Calculated properties

According to r2SCAN+rVV10, the reaction Al(iBu)3 → Al(iBu)2* + iBu* (Al(iBu)3 = triisobutylaluminium) at a full inhibitor layer of aniline (bound by aniline → C6H6N* + ½ H2; 1.9 per nm²) on clean ruthenium (0001) surface (1.57 nm² cell) (remark: an unconfirmed saddle) has a net Bader charge of the reacting Al atom at the TS of 2.15 e and a net Bader charge of the reacting C atom at the TS of -0.29 e.
According to r2SCAN+rVV10, the reaction CoCp(CO)2 → Co(C5H5)(CO)* + CO* (CoCp(CO)2 = dicarbonyl(cyclopentadienyl)cobalt) at a full inhibitor layer of aniline (bound by aniline → C6H6N* + ½ H2; 2.0 per nm²) on bare Co(0001) (1.47 nm² cell) (remark: not checked against measurements; the inhibitors move aside, over an unknown barrier) has a reaction energy to the adsorbed products, relative to the separated reactants of -2.35 eV.
According to HSE06-D3(BJ)//r2SCAN+rVV10, the reaction Mo(CO)6 → Mo(CO)5* + CO on m-HfO2(-111) with surface chlorine in both bridging (6.9 nm⁻²) and terminal (2.3 nm⁻²) positions (1.31 nm² cell) (remark: not checked against measurements; includes the strain of a crowded layer) has a reaction energy to the adsorbed products, relative to the separated reactants of 0.30 eV, a reaction energy including product desorption, relative to the separated reactants of 0.51 eV and a gaseous product desorption energy of 0.21 eV.
At the transition-state theory on rev-vdW-DF2//r2SCAN+rVV10 level, the reaction W(CO)6 → W(CO)5* + CO* at a full inhibitor layer of butanethiol (bound by BuSH → C4H9S* + ½ H2; 6.1 per nm²) on bare W(110) (1.48 nm² cell, gas at 10 Pa) (remark: not checked against measurements; from a constrained structure, not a true saddle; other bonds change too; the inhibitors move aside, over an unknown barrier; the top may be a constrained point on the way into the layer; with estimated vibrations) shows a log10 of the rate constant from the adsorbed state in s⁻¹ at 250 °C of -46.5.
According to optB88-vdW//r2SCAN+rVV10, the reaction Mo(PhEt)2 → C16H19Mo* + H* (by C-H scission, on the surface's metal atoms; Mo(PhEt)2 = bis(ethylbenzene)molybdenum) on clean distorted cubic-phase TaN(100) (1.54 nm² cell) (remark: r2SCAN+rVV10 missed its lab check on barriers; a higher saddle may lie on the way; a structure isn't fully relaxed; its electronic state is in doubt; the ideal slab's distortion is peculiar to this cell) has a saddle-point energy relative to the isolated reactants of -0.90 eV.
At the transition-state theory on r2SCAN+rVV10 level, the reaction [C4H10N]* + MoCl5 → Cl* + [C4H10N]MoCl4* at a full inhibitor layer of butylamine (bound by BuNH2 → C4H10N* + ½ H2; 5.6 per nm²), less one molecule per cell, on bare TiN(100) (1.78 nm² cell, gas at 10 Pa) (remark: not checked against measurements; from a constrained structure, not a true saddle; in the adsorbed product the ligand only bridges to the surface; no saddle was found; the product can fall back, so it assumes a further step that takes 1 s; the separated products may be too high; with estimated vibrations) shows a log10(r_net / s⁻¹) per site at 250 °C, competing reactions neglected of -4.4, a log10(r_net / s⁻¹) per site at 400 °C, competing reactions neglected of -3.4 and a log10(r_net / s⁻¹) per site at 550 °C, competing reactions neglected of -2.8.
At the rev-vdW-DF2//r2SCAN+rVV10 level, the reaction Ru(EtCp)2 → Ru(EtCp)* + EtCp* (Ru(EtCp)2 = bis(ethylcyclopentadienyl)ruthenium) at a full inhibitor layer of 1-hexene (bound by BuCHCH2 → C6H11* + ½ H2; 2.7 per nm²), less one molecule per cell, on clean copper (111) surface (1.48 nm² cell) (remark: not checked against measurements; from a constrained structure, not a true saddle; the inhibitors move aside, over an unknown barrier) shows a saddle-point energy relative to the isolated reactants of 1.06 eV and a surface reaction barrier starting from the adsorbed state of 2.10 eV.
According to rev-vdW-DF2//r2SCAN+rVV10, the reaction [C12H28NSi]* + MoCl5 → Cl* + [C12H28NSi]MoCl4* at a full inhibitor layer of (dimethylamino)dimethyl(octyl)silane (bound by SiMe2(nOct)(NMe2) → SiC12H28N* + ½ H2; 2.6 per nm²) on clean molybdenum (110) surface (1.54 nm² cell) (remark: not checked against measurements; from a constrained structure, not a true saddle; the top may be a constrained point on the way into the layer) has a saddle-point energy relative to the isolated reactants of -0.24 eV.
According to transition-state theory on optB88-vdW//r2SCAN+rVV10, the reaction O-H* + Ru(tmm)(CO)3 → O-Ru(CO)3(tmm·H)* (Ru(tmm)(CO)3 = tricarbonyl(trimethylenemethane)ruthenium) at a full inhibitor layer of (dimethylamino)trimethylsilane (bound by SiMe3(NMe2) → SiC3H9* + C2H6N*; 0.7 per nm²) on dehydrated a-SiO2 (1.4 free OH nm⁻², strained and exposed Si) (1.45 nm² cell, gas at 10 Pa) (remark: not checked against measurements; one patch of a glass that a learned potential made; the slab has a lower form; with estimated vibrations) has an activation energy for reaction out of the adsorbed state from the Arrhenius equation at 250 °C of 1.09 eV, a log10 of the rate constant from the adsorbed state in s⁻¹ at 250 °C of 2.2, a base-10 logarithm of the reverse rate coefficient in s⁻¹ at 250 °C of 1.8 and a log10(forward TOF / s⁻¹) at 250 °C, without the back reaction of -3.3.
At the transition-state theory on HSE06-D3(BJ)//r2SCAN+rVV10 level, the reaction Cl* + HfCp(NMe2)3 → NMe2* + Hf(C5H5)Cl(NMe2)2 (HfCp(NMe2)3 = (cyclopentadienyl)tris(dimethylamido)hafnium) on β-Si3N4(0001) with 6.0 Cl and 6.0 NH per nm² (1.50 nm² cell, gas at 10 Pa) (remark: r2SCAN+rVV10 missed its lab check on sticking probabilities) shows a log10(r_net / s⁻¹) per site at 150 °C, competing reactions neglected of -32.3, a log10(r_net / s⁻¹) per site at 250 °C, competing reactions neglected of -27.4, a log10(r_net / s⁻¹) per site at 350 °C, competing reactions neglected of -24.0 and a log10(r_net / s⁻¹) per site at 450 °C, competing reactions neglected of -21.5.
According to optB88-vdW//r2SCAN+rVV10, bis(tert-butylimido)bis(dimethylamido)molybdenum adsorbed on a full inhibitor layer of acetic acid (bound by AcOH + OH* → C2H3O2* + H2O; 5.4 per nm²) on amorphous Al2O3 surface bearing 7.2 OH groups per nm² (1.11 nm² cell) (remark: not checked against measurements; crowded by its periodic images; one patch of a glass that a learned potential made; the reference layer relaxed to a lower form; the slab has a lower form) has a ΔE_ads for the molecularly adsorbed state (negative = stable) of -1.14 eV.
At the transition-state theory on optB88-vdW//r2SCAN+rVV10 level, the reaction Ru(EtCp)2 → C14H17Ru* + H* (by C-H scission; Ru(EtCp)2 = bis(ethylcyclopentadienyl)ruthenium) at a full inhibitor layer of aniline (bound by aniline + OH* → C6H6N* + H2O; 2.7 per nm²), less one molecule per cell, on amorphous MoO3 with 4.1 OH/nm² (model of the native oxide on Mo) (1.46 nm² cell, gas at 10 Pa) (remark: not checked against measurements; from a constrained structure, not a true saddle; its electronic state is in doubt; one patch of a glass that a learned potential made; with estimated vibrations) shows a log10 of the rate constant from the adsorbed state in s⁻¹ at 250 °C of 1.0.